Formula, Space group, Case, Theory, Calculated smallest direct gap [eV]
ZrSn3S3Se5, P3m1, on the lattice of TiSn3S3Se5, r2SCAN+rVV10, 1.154
BaAl2HfO6, P4/mmm, -, PBE, 2.608